amorphous SiO2 surface bearing 4.1 OH groups per nm², reaction O-H* + Ti(NMe2)4 → O-Ti(NMe2)3* + HNMe2 (Ti(NMe2)4 = tetrakis(dimethylamido)titanium), 1.45 nm² cell, gas at 10 Pa | transition-state theory on r2SCAN+rVV10 (remark: this method missed its lab check on sticking probabilities; a higher saddle may lie on the way; an unconfirmed saddle; one patch of a glass that a learned potential made; the saddle may be that of another motion; the slab has a lower form; with estimated vibrations) | log10(ν / s⁻¹) of the reaction out of the adsorbed state at 250 °C: 9.8 | log10 of the surface reaction rate constant relative to the adsorbed state, k in s⁻¹, T = 250 °C: 10.1 | log10 of the backward rate constant (s⁻¹) at 250 °C: 10.2 | log10 of the reaction probability at 250 °C: 0.0
silicon (100) surface, 2×1 dimer reconstruction, with one hydrogen atom on each dimer atom, reaction Si-H* + HfCp2Me2 → Si-Me* + HfH(C5H5)2Me (HfCp2Me2 = bis(cyclopentadienyl)dimethylhafnium), 1.18 nm² cell, gas at 10 Pa | transition-state theory on r2SCAN+rVV10 (remark: this method missed its lab check on sticking probabilities; with estimated vibrations) | log10(ν / s⁻¹) of the reaction out of the adsorbed state at 250 °C: 10.8 | log10 of the surface reaction rate constant relative to the adsorbed state, k in s⁻¹, T = 250 °C: -0.2
bare W(110), reaction [C8H20NSi]* + Hf(NMe2)4 → NMe2* + [C8H20NSi]Hf(NMe2)3* (Hf(NMe2)4 = tetrakis(dimethylamido)hafnium) at a full inhibitor layer of butyl(dimethylamino)dimethylsilane (bound by SiMe2(nBu)(NMe2) → SiC8H20N* + ½ H2; 2.0 per nm²), less one molecule per cell,, 1.48 nm² cell, gas at 10 Pa | transition-state theory on r2SCAN+rVV10 (remark: not checked against measurements; an unconfirmed saddle; with estimated vibrations) | log10(ν / s⁻¹) of the reaction out of the adsorbed state at 250 °C: 8.5 | log10 of the surface reaction rate constant relative to the adsorbed state, k in s⁻¹, T = 250 °C: -9.7
amorphous WO3 with 4.1 OH/nm² (model of the native oxide on W), reaction butanal → C4H7O* + H* (as an enolate), 1.46 nm² cell, gas at 10 Pa | transition-state theory on r2SCAN+rVV10 (remark: this method missed its lab check on sticking probabilities; a lower path may exist; one patch of a glass that a learned potential made; with estimated vibrations) | log10(ν / s⁻¹) of the reaction out of the adsorbed state at 250 °C: 11.7 | log10 of the surface reaction rate constant relative to the adsorbed state, k in s⁻¹, T = 250 °C: -0.4
clean molybdenum (110) surface, reaction SiMe3Cl → SiC3H9* + Cl* (SiMe3Cl = chlorotrimethylsilane), 1.12 nm² cell, gas at 10 Pa | transition-state theory on r2SCAN+rVV10 (remark: this method missed its lab check on sticking probabilities; with estimated vibrations) | log10(ν / s⁻¹) of the reaction out of the adsorbed state at 250 °C: 12.0 | log10 of the surface reaction rate constant relative to the adsorbed state, k in s⁻¹, T = 250 °C: 8.6
clean platinum (111) surface, reaction Ru(PhEt)(Et-chd) → C16H21Ru* + H* (by C-H scission; Ru(PhEt)(Et-chd) = (1-ethyl-1,4-cyclohexadiene)(ethylbenzene)ruthenium), 1.07 nm² cell, gas at 10 Pa | transition-state theory on r2SCAN+rVV10 (remark: this method missed its lab check on sticking probabilities; crowded by its periodic images; its electronic state is in doubt; the adsorbed molecule has a nearly broken bond; with estimated vibrations) | log10(ν / s⁻¹) of the reaction out of the adsorbed state at 250 °C: 13.8 | log10 of the surface reaction rate constant relative to the adsorbed state, k in s⁻¹, T = 250 °C: 5.3
clean ruthenium (0001) surface, reaction Hf(NMe2)4 → Hf(NMe2)3* + NMe2* (Hf(NMe2)4 = tetrakis(dimethylamido)hafnium) at a full inhibitor layer of C6H6 (bound by C6H6 → C6H6*; 2.5 per nm²), less one molecule per cell,, 1.57 nm² cell, gas at 10 Pa | transition-state theory on r2SCAN+rVV10 (remark: not checked against measurements; the inhibitors move aside, over an unknown barrier; with estimated vibrations) | log10(ν / s⁻¹) of the reaction out of the adsorbed state at 250 °C: 13.1 | log10 of the surface reaction rate constant relative to the adsorbed state, k in s⁻¹, T = 250 °C: 8.5
amorphous Al2O3 with 7.2 OH per nm², reaction O-H* + Ru(EtCp)(NC4H4) → O-Ru(NC4H4)* + EtCpH (Ru(EtCp)(NC4H4) = (ethylcyclopentadienyl)(pyrrolyl)ruthenium), 1.11 nm² cell, gas at 10 Pa | transition-state theory on r2SCAN+rVV10 (remark: this method missed its lab check on sticking probabilities; a lower path may exist; one patch of a glass that a learned potential made; the slab has a lower form; with estimated vibrations) | log10(ν / s⁻¹) of the reaction out of the adsorbed state at 250 °C: 13.8 | log10 of the surface reaction rate constant relative to the adsorbed state, k in s⁻¹, T = 250 °C: -11.8
germanium (100) surface, 2×1 dimer reconstruction, with one hydrogen atom on each dimer atom, reaction SiH4 → SiH3* + H*, 1.28 nm² cell, gas at 10 Pa | transition-state theory on r2SCAN+rVV10 (remark: this method missed its lab check on sticking probabilities; with estimated vibrations) | log10(ν / s⁻¹) of the reaction out of the adsorbed state at 250 °C: 12.6 | log10 of the surface reaction rate constant relative to the adsorbed state, k in s⁻¹, T = 250 °C: -5.9
clean TiN(100) surface, reaction benzaldehyde → C7H6O* (in which its C bonds to the surface's N), 1.16 nm² cell, gas at 10 Pa | transition-state theory on r2SCAN+rVV10 (remark: this method missed its lab check on sticking probabilities) | log10(ν / s⁻¹) of the reaction out of the adsorbed state at 250 °C: 13.5 | log10 of the surface reaction rate constant relative to the adsorbed state, k in s⁻¹, T = 250 °C: 2.4
Si0.5Ge0.5(100)-(2×1):H (1 H per dimer atom), reaction Si-H* + SiH4 → Si-SiH3* + H2, 1.22 nm² cell, gas at 10 Pa | transition-state theory on r2SCAN+rVV10 (remark: this method missed its lab check on sticking probabilities; one random arrangement of the alloy; other bonds change too; with estimated vibrations) | log10(ν / s⁻¹) of the reaction out of the adsorbed state at 250 °C: 12.1 | log10 of the surface reaction rate constant relative to the adsorbed state, k in s⁻¹, T = 250 °C: -9.9
clean cobalt (0001) surface, reaction [C2H3O2]* + Hf(NMe2)4 → NMe2* + [C2H3O2]Hf(NMe2)3* (Hf(NMe2)4 = tetrakis(dimethylamido)hafnium) at a full inhibitor layer of acetic acid (bound by AcOH → C2H3O2* + ½ H2; 6.8 per nm²), 1.47 nm² cell, gas at 10 Pa | transition-state theory on r2SCAN+rVV10 (remark: not checked against measurements; from a constrained structure, not a true saddle; with estimated vibrations) | log10(ν / s⁻¹) of the reaction out of the adsorbed state at 250 °C: 9.9 | log10 of the surface reaction rate constant relative to the adsorbed state, k in s⁻¹, T = 250 °C: -18.0